Simulation summary

Compound	Space group	System	Method	Remark	Substitution energy [eV]
TaMo₃S₇Se	#156	phosphorus on the sulfur site (site 3 of 7), 1 out of 28	DFT (r2SCAN)	doubtful: it includes the strain energy of another functional's geometry	2.20
Fe₇Co intermetallic	#47	gallium on the cobalt site, 1 out of 4	DFT (PBEsol)	-	-0.33
CsRbAg₂ZrTe₄	#3	bismuth on the tellurium site (site 1 of 2), 1 out of 16	hybrid DFT (HSE06)	-	2.09
hexagonal tungsten carbide	-	cadmium on the tungsten site, 1 out of 18	hybrid DFT (HSE06)	-	6.72